β-Ge3N4 (ε_[1-100] = +0.5%, uniaxial) was studied in optB88-vdW, where its calculated band gap equals 2.13 eV.
SbSe3 (space group P4/mmm) (sheared by +5.4% between the [001] and [100] axes) was studied in PBEsol+D3+SOC, where its calculated band gap equals 0.00 eV.
TaSiC2 (space group P3m1) ((0001) plane strained biaxially by +3%, remaining dimensions unchanged) was studied in DFT-PBE, where its calculated band gap equals 0.00 eV.
Experimentally, MgF2 (P42/mnm) has a band gap of 12.0 eV. fluorite MgF2 was studied in GW (G₀W₀@PBE), where its calculated band gap equals 10.06 eV.